Simulation summary

CsCmO2 [P63/mmc] | r²SCAN | CBM effective mass: 0.52 m₀
LiSr2(CN2)I3 [Fd-3m] | r²SCAN | CBM effective mass: 0.66 m₀
NaTiVO5 [C2/c] | r²SCAN | CBM effective mass: 1.10 m₀
Li2LaAlH8 [P-1] | r²SCAN | CBM effective mass: 0.56 m₀
K2Na2US4 [C2/m] | r²SCAN+rVV10 | CBM effective mass: 5.80 m₀
Ca2InCl5 [Cmcm] | r²SCAN+rVV10 | CBM effective mass: 1.40 m₀
lonsdaleite elemental silicon | r²SCAN | CBM effective mass: 0.28 m₀; vs experiment: Si (phase not stated): electron mass = 0.19 m_e (smallest effective mass)
K2NbBrCl6 [P1] | r²SCAN+rVV10 | CBM effective mass: 5.20 m₀
SrFe2I8 [C2/m] | r²SCAN+U+rVV10 | CBM effective mass: 5.60 m₀
Cs2AgAcCl6 [Fm-3m] | r²SCAN+rVV10 | CBM effective mass: 0.39 m₀
Hg2PCl2 [C2/m] | r²SCAN+rVV10 | CBM effective mass: 0.35 m₀
FrCoFeF6 [Imma] | r²SCAN+U | CBM effective mass: 11.00 m₀